DFT results

compound  symmetry  case  functional  remark  result
WBO3  #182  -  Boltzmann equation in r2SCAN+U  without scattering by spins  κ_lat anisotropy ratio (max/min) at room temperature from BTE calculations using r2SCAN with a Hubbard U correction 1.07; lattice thermal conductivity along the least conductive direction at room temperature (BTE, r2SCAN+U) 27.15 W/(m·K); Tr(κ_ph)/3 at room temperature from the phonon Boltzmann equation at the r2SCAN+U level 27.83 W/(m·K); average κ_lat (r2SCAN+U, 300 K, grain size 20 nm) 6.5 W/(m·K)
AgScTe2  #164  -  r2SCAN+rVV10, quasi-harmonic to first order  -  r2SCAN-calculated average linear thermal expansivity at room temperature 18.4 ×10⁻⁶ K⁻¹; average Grüneisen parameter at room temperature (r2SCAN) 2.11; thermal pressure coefficient αK_T at room temperature calculated with r²SCAN 3.25 MPa/K
MgGe2P2Cl2  #166  -  r2SCAN+rVV10  -  formation enthalpy -1.0 eV per atom
Pb2CdMn2Se3Br4  C2/m  wavelength: 193  DFT-HSE06  -  real part of the complex refractive index at 193 nm from HSE06 bands 1.80; birefringence Δn (λ = 193 nm, HSE06 bands) 0.309
(11-21) Ti3BeB5 surface  #189  -  DFT-r2SCAN  -  γ_surf 3.2 J m-2
Cs2Cd4ZnSnSe8  C2/c  -  r2SCAN+rVV10  -  ρ 5.12 g cm⁻³; energy relative to competing phases 4 meV atom⁻¹; energy of cohesion 2.99 eV per atom
BeThO3  #221  -  DFT-r2SCAN  -  formation enthalpy -3.3 eV per atom
(105) LaNiRuP2 surface  #119  -  DFT-r2SCAN  -  γ_surf 1.1 J m-2
(10-11) ordered Mg0.2Zn0.8S surface  #156  -  DFT-r2SCAN  may be polar  γ_surf 0.6 J m-2
La3GaO6  #36  -  DFT-r2SCAN  -  incompressibility 124 GPa
AlTi2AsO8  C222  (011) surface  DFT-r2SCAN  -  γ_surf 1.1 J m-2
ordered RuSe0.5S1.5  #148  -  DFT-r2SCAN  -  calculated band gap 0.7 eV